According to HSE03, the neutral point defect V_S (next to 1 Nb and 2 Sn) in SnHfNb2S8 [P2/m] (24-site supercell) has a density of states within about 0.4 eV of the Fermi level of 0.310 states/eV per atom.
At the DFT (r2SCAN) level, Sc3Ru2Ir (110) [P4/mmm] (film 4.5 angstroms in thickness) shows a density of states within about 0.2 eV of the Fermi level of 1.021 states/eV per atom.
At the WC level, SrRu2O6 (10-11) [P6_3/mcm] (film 8.3 angstroms in thickness) shows a work function of 4.55 eV.
At the r2SCAN+rVV10 level, a nanosheet of SnFBr [P2_1/m] (3-layer-thick film) shows an electron affinity of 2.23 eV.
According to r2SCAN+SOC, Zr11TiPdIn3 [P4mm] has a density of states within about 0.4 eV of the Fermi level of 1.010 states/eV per atom.
At the PET-OMAD-S (machine-learned potential) level, the neutral point defect Pt_i in Pt3S2Se2Te2 [C2/m] (27-atom simulation cell, with respect to the elemental phases) (remark: doubtful: it includes the strain energy of another functional's geometry) shows a formation energy of 1.06 eV.
At the HSE12s level, a nanosheet of Hf2PtSe3Te3 [Cm] (1-layer slab) (remark: doubtful: this k-mesh is coarse for a metal) shows an ionization energy of 5.19 eV.
At the HSEsol+SOC level, BaPt3 (11-20) [R-3m] (film 4.5 angstroms in thickness) (remark: doubtful) shows an electron affinity of 4.38 eV.
According to DFT (PBEsol), the point defect Cu_Pd in Fe12PtPd3 [Im-3m] (substituted fraction x = 1/6) has a substitution energy of 0.24 eV.
According to vdW-DF-cx, the neutral point defect V_O (site 4 of 4) in PdCuP2O7 [C2] (33-site supercell) (remark: not the ground state) has a density of states within about 0.4 eV of the Fermi level of 0.390 states/eV per atom, a net spin moment of the cell of 0.002 μB and a largest spin moment on one atom of 0.001 μB.
According to r2SCAN+rVV10, B2 IrAl has a density of states within about 0.4 eV of the Fermi level of 0.317 states/eV per atom.
At the DFT (r2SCAN) level, Ru3Pt5Al8 [Pm-3m] shows a theoretical band gap of 0.00 eV.
At the HSE06+D3 level, a nanosheet of BiSeBr [P3m1] (2-layer-thick film) (remark: doubtful) shows an ionization energy of 6.31 eV.
At the optB88-vdW level, TiSnS2Se2 (110) [Imm2] (film 15.3 angstroms in thickness) (remark: doubtful: it includes the strain energy of another functional's geometry) shows a surface energy of 0.34 J/m2.
At the DFT (r2SCAN) level, the neutral point defect V_Sr in Sr2Au6Zn3 [R-3c] (44-site supercell) shows a mean outward shift of the defect site's first shell of neighbours of -0.039 Å and a largest shift of a host atom of 0.170 Å.
According to DFT-LDA, the point defect Cl_Te (3-fold site) in In3Te4 [R-3m] (substituted fraction x = 1/16) (remark: doubtful) has a density of states within about 0.4 eV of the Fermi level of 0.274 states/eV per atom.
According to r2SCAN+SOC, the point defect N_S (next to 3 In and 1 Rh) in RhIn2S4 [Imma] (substituted fraction x = 1/16) (remark: doubtful: it includes the strain energy of another functional's geometry) has a substitution energy of 1.79 eV.
According to hybrid DFT (HSE06), Y2CuAl3 (010) [Cm] (film 4.4 angstroms in thickness) (remark: doubtful: it includes the strain energy of another functional's geometry) has a surface energy of 1.38 J/m2.
According to vdW-DF-C09, Ca2Ti3O8 (110) [C2/m] (film 15.7 angstroms in thickness) has a theoretical band gap of 2.85 eV.
According to DFT-LDA, the (010) surface of CdHg4SSe4 [Imm2] (8.6 Å film) has an electron affinity of 4.68 eV.
According to r2SCAN+D3(BJ), a neutral V interstitial in VF3 [Pm-3m] (32-atom cell, F-rich) has a formation energy of 14.18 eV.
According to GFN1-xTB (tight binding), the point defect W_Nb in 2H-NbS2 (substituted fraction x = 1/8) (remark: doubtful: it relaxed to a cell whose proportions differ from the given one's by over 8%) has a density of states within about 0.4 eV of the Fermi level of 0.889 states/eV per atom.
According to DFT (r2SCAN), the point defect Cd_Al (site 1 of 2) in Ga3Al2BAs6 [P1] (substituted fraction x = 1/4) has a substitution energy of 1.66 eV.
At the HSE12 level, BaAgInP2 (001) [C2/m] (film 9.1 angstroms in thickness) shows an electron affinity of 2.16 eV.